Simulation summary

A substitutional Mg atom in cubic diamond (C) was studied in the study of a defect (r²SCAN, against HSE06's band edges), where its mid-gap defect formation energy in the most favourable chemical-potential limit equals 10.88 eV.